Calculated properties

Formula  Symmetry  Case  Functional  Remark  Result
tetragonal La4InSnGe4  No. 83  neutral Va_Ge, calculated in a cell of 30 atoms  DFT (PBE)  -  DOS within ~0.4 eV of EF 0.522 states/eV per atom
monoclinic HfZr5N6  No. 12  C_N (next to 6 Zr), with 16.7% carbon  r2SCAN+rVV10  -  DOS within ~0.4 eV of EF 0.288 states/eV per atom
tetragonal nickel cobalt sulfide  No. 141  neutral S_Co, calculated in a cell of 28 atoms  DFT (PBEsol)  -  DOS within ~0.4 eV of EF 0.460 states/eV per atom
orthorhombic CoNiPtSi6  No. 44  -  WC  -  DOS within ~0.4 eV of EF 0.174 states/eV per atom
MoVS3Te  P3m1  neutral S-on-Mo antisite, 24-atom cell  DFT (PBE)  -  DOS within ~0.4 eV of EF 0.427 states/eV per atom; electron spin polarization in an energy window around EF -24.95 %; net spin magnetic moment per cell 2.455 μ_B; largest on-site spin moment 0.613 μ_B
cubic ordered CdSe0.75S0.25  No. 221  -  DFT (PBEsol)  -  DOS within ~0.4 eV of EF 0.139 states/eV per atom
orthorhombic W2ReO9  No. 65  N_O (site 1 of 4), site fraction 1/18  DFT (PBEsol)  doubtful  DOS within ~0.4 eV of EF 0.085 states/eV per atom
cubic TiNbCo4  No. 216  -  DFT-LDA  -  DOS within ~0.4 eV of EF 1.404 states/eV per atom
hexagonal ScZnSi  No. 187  Ge_Si, site fraction 1/12  DFT (PBE)  -  DOS within ~0.4 eV of EF 0.421 states/eV per atom
monoclinic Hf4ZrTi2IrSi8  No. 6  Ni_Si (site 8 of 8), site fraction 1/16  optB88-vdW  -  DOS within ~0.4 eV of EF 0.443 states/eV per atom
rhombohedral TiTaSi2  No. 166  neutral Va_Si, calculated in a cell of 28 atoms  DFT (PBE)  -  DOS within ~0.4 eV of EF 0.504 states/eV per atom
trigonal NbWS3Se  No. 156  As_S (site 3 of 3), with 16.7% arsenic  GFN1-xTB (tight binding)  -  DOS within ~0.4 eV of EF 0.751 states/eV per atom